DFT results

With r2SCAN+SOC, we obtain for cubic Nb (niobium metal) [No. 229] ((001) biaxial strain, ε = +1.5%) a DOS near EF (about ±0.2 eV) of 1.468 states/eV per atom, a Fermi-surface average of vF of 5.630 10⁵ m/s, a strain energy of 5.100 meV per atom and an average in-plane stress (tensile positive) of 2.794 GPa. Calculations on trigonal Ga2 Ge2 Te5 [No. 164] (biaxially strained by +2.4% in the (0001) plane, cell otherwise fixed) with BLYP (remark: doubtful: the k-mesh, or the interpolation on it, may be too coarse) yield a DOS near EF (about ±0.2 eV) of 0.348 states/eV per atom. Calculations on tetragonal Bi1 La2 Pd2 [No. 127] with rSCAN yield a DOS near EF (about ±0.2 eV) of 0.650 states/eV per atom. With GGA-PBEsol, we obtain for monoclinic Ge1 Ni2 Pt2 Si3 [No. 6] ((001) biaxial strain, ε = +0.8%) a DOS near EF (about ±0.2 eV) of 0.304 states/eV per atom, a strain energy of 1.349 meV per atom and an average in-plane stress (tensile positive) of 2.148 GPa.